We ran PBEsol ΔSCF on HSE06 geometries on a Zr atom (bonded to 5 O at 2.05 to 2.14 Å; 2.5 Å from the defect's centre; 0.9 Å into the amorphous ZrO2 from the interface) at an O vacancy (charge -1; spin moment 1 μB; 1.9 Å into the amorphous ZrO2 from the interface) in a stack of amorphous ZrO2 on amorphous Al2O3 (remark: atoms' shifts narrowly missed their lab check; one small model of the interface; includes a move of the unpaired electrons, which photoemission may not show) and found that its final-state (screening) part of the Zr 3d shift (relative to the mean line inside the amorphous ZrO2 without the defect) is -0.70 eV.